First-principles data

rev-vdW-DF2 predicts that solid Mg(C9H15BN)2 (C9H15BN has SMILES CC1=CB(N(C)C)C=C(C)[CH-]1) (2 formula units per primitive cell of the P21/c molecular crystal) (remark: this method missed its lab check on differences between like compounds) has a ΔZPVE (solid → vapor) of -4.1 kJ/mol. rev-vdW-DF2 gives bulk solid Cr(C₅H₅)(CO)₃H (4 formula units per primitive cell of the P21/c molecular crystal) (remark: this method missed its lab check on differences between like compounds) a ΔZPVE (solid → vapor) of -2.2 kJ/mol. rev-vdW-DF2 gives solid Pt(C10H5F7NO)2 (C10H5F7NO has SMILES [O-]C(=Cc1ccccn1)C(F)(F)C(F)(F)C(F)(F)F) (molecular crystal, SG P21/c, 2 f.u./primitive cell, hypothetical packing modeled on the Pd analog) (remark: this method missed its lab check on differences between like compounds) a ΔZPVE (solid → vapor) of -2.3 kJ/mol. rev-vdW-DF2 gives the sublimation 1/4 Zn4(C5H9O)4(Et)4(s) → ZnC7H14O(g) (C5H9O has SMILES [O-]CC1CCC1) (2 formula units per primitive cell of the I41/a molecular crystal) (remark: this method missed its lab check on differences between like compounds) a ΔZPVE (solid → vapor) of -3.6 kJ/mol.